Calculated properties

Q: What does r²SCAN give for one H trapped in an O vacancy in amorphous InGaZnO4 (defect charge -1, H bridging Zn and In at 1.77 and 1.85 Å respectively, H to nearest O 2.45 Å) (remark: a learned potential made the glass; this method's wavenumbers just missed their lab check)?
A: The highest hydrogen mode frequency, harmonic is 1426 cm^-1 and the Bader atomic charge of H is -0.46 e.

Task: estimate the r²SCAN result for H_i defect in amorphous In-Zn oxide, cation ratio In:Zn = 1:2 (defect charge -1, H bridging Zn and In at 1.67 and 2.08 Å respectively, H to nearest O 2.52 Å) (remark: a learned potential made the glass; this method's wavenumbers just missed their lab check).
Answer: highest hydrogen mode frequency, harmonic 1503 cm^-1 and Bader atomic charge of H -0.48 e

Task: estimate the r²SCAN result for hydrogen-occupied oxygen vacancy (one H) in a-In-Ga-Zn-O, metal atomic ratio In:Ga:Zn = 2:3:1 (-1 charge state, H–In bond length 1.78 Å, shortest H···O distance 2.49 Å) (remark: a learned potential made the glass; this method's wavenumbers just missed their lab check).
Answer: highest hydrogen mode frequency, harmonic 1579 cm^-1 and Bader atomic charge of H -0.43 e

Task: estimate the r²SCAN result for interstitial hydrogen in amorphous indium gallium zinc oxide (In:Ga:Zn = 1:2:1) (defect charge -1, H lying 2.56 Å from the closest O and bound to Zn at 1.66 and 1.68 Å and to In at 2.36 Å) (remark: a learned potential made the glass; this method's wavenumbers just missed their lab check).
Answer: highest hydrogen mode frequency, harmonic 1704 cm^-1 and Bader atomic charge of H -0.46 e

Q: What does r²SCAN give for an O vacancy holding one H in amorphous In-Ga-Zn oxide (In:Ga:Zn = 1:3:6) (charge +1, with H bonded to Zn at 1.64 Å, Zn at 1.69 Å, and 2.87 Å from the nearest O) (remark: a learned potential made the glass; this method's wavenumbers just missed their lab check)?
A: The highest hydrogen mode frequency, harmonic is 1600 cm^-1 and the Bader atomic charge of H is -0.42 e.

Q: What does r²SCAN give for an O vacancy holding one H in amorphous In-Ga-Zn oxide (In:Ga:Zn = 4:2:3) (charge +1, with H bonded to In at 1.89 Å, In at 1.90 Å, and 2.60 Å from the nearest O) (remark: a learned potential made the glass; this method's wavenumbers just missed their lab check)?
A: The highest hydrogen mode frequency, harmonic is 1604 cm^-1 and the Bader atomic charge of H is -0.47 e.

Q: What does r²SCAN give for interstitial H in amorphous In-Ga-Zn oxide (In:Ga:Zn = 2:1:3) (charge -1, with H bonded to Zn at 1.58 Å, Zn at 1.86 Å, and 2.38 Å from the nearest O) (remark: a learned potential made the glass; this method's wavenumbers just missed their lab check)?
A: The highest hydrogen mode frequency, harmonic is 1784 cm^-1 and the Bader atomic charge of H is -0.41 e.

Q: What does r²SCAN give for interstitial H in amorphous In-Ga oxide (In:Ga = 1:2) (charge -1, with H bonded to In at 1.81 Å, Ga at 1.90 Å, and 2.46 Å from the nearest O) (remark: a learned potential made the glass; this method's wavenumbers just missed their lab check)?
A: The highest hydrogen mode frequency, harmonic is 1580 cm^-1 and the Bader atomic charge of H is -0.48 e.

Q: What does r²SCAN give for H_i defect in amorphous In-Zn oxide, cation ratio In:Zn = 2:1 (charge -1, with H bonded to In at 1.73 Å, Zn at 1.82 Å, In at 2.11 Å, and 2.25 Å from the nearest O) (remark: a learned potential made the glass; this method's wavenumbers just missed their lab check)?
A: The highest hydrogen mode frequency, harmonic is 1832 cm^-1 and the Bader atomic charge of H is -0.40 e.

Q: What does r²SCAN give for an H-occupied O vacancy in amorphous Ga-Zn oxide with Ga:Zn = 1:5 (in charge state -1, with hydrogen bound to three zinc atoms (1.65, 1.70, 2.09 Å) and 2.63 Å from the nearest oxygen) (remark: a learned potential made the glass; this method's wavenumbers just missed their lab check)?
A: The highest hydrogen mode frequency, harmonic is 1545 cm^-1 and the Bader atomic charge of H is -0.45 e.

Task: estimate the r²SCAN result for interstitial hydrogen in amorphous In2O3 (in charge state -1, with hydrogen bound to three indium atoms (2.11, 2.20, 2.40 Å) and 2.44 Å from the nearest oxygen) (remark: a learned potential made the glass; this method's wavenumbers just missed their lab check).
Answer: highest hydrogen mode frequency, harmonic 923 cm^-1 and Bader atomic charge of H -0.51 e

Q: What does r²SCAN give for H_i defect in amorphous Ga-Zn oxide, cation ratio Ga:Zn = 2:1 (-1 charge state, H–Ga bond length 1.57 Å, shortest H···O distance 2.52 Å) (remark: a learned potential made the glass; this method's wavenumbers just missed their lab check)?
A: The highest hydrogen mode frequency, harmonic is 1865 cm^-1 and the Bader atomic charge of H is -0.40 e.

Task: estimate the r²SCAN result for hydrogen-occupied oxygen vacancy (one H) in a-In-Ga-Zn-O, metal atomic ratio In:Ga:Zn = 2:1:1 (q = +1, H–In = 1.83 and 2.09 Å, nearest O at 2.90 Å from H) (remark: a learned potential made the glass; this method's wavenumbers just missed their lab check).
Answer: highest hydrogen mode frequency, harmonic 1382 cm^-1 and Bader atomic charge of H -0.41 e

Task: estimate the r²SCAN result for interstitial hydrogen in amorphous indium gallium zinc oxide (In:Ga:Zn = 10:1:1) (q = -1, H–In = 1.73 and 2.20 Å, nearest O at 2.26 Å from H) (remark: a learned potential made the glass; this method's wavenumbers just missed their lab check).
Answer: highest hydrogen mode frequency, harmonic 1830 cm^-1 and Bader atomic charge of H -0.39 e

Task: estimate the r²SCAN result for interstitial hydrogen in amorphous indium gallium zinc oxide (In:Ga:Zn = 1:1:2) (defect charge -1, H lying 2.36 Å from the closest O and bound to In at 1.82 and 1.87 Å and to Zn at 2.20 Å) (remark: a learned potential made the glass; this method's wavenumbers just missed their lab check).
Answer: highest hydrogen mode frequency, harmonic 1789 cm^-1 and Bader atomic charge of H -0.45 e

Task: estimate the r²SCAN result for one H trapped in an O vacancy in amorphous Ga2O3 (q = +1, H–Ga = 1.78 and 1.78 Å, nearest O at 2.57 Å from H) (remark: a learned potential made the glass; this method's wavenumbers just missed their lab check).
Answer: highest hydrogen mode frequency, harmonic 1468 cm^-1 and Bader atomic charge of H -0.50 e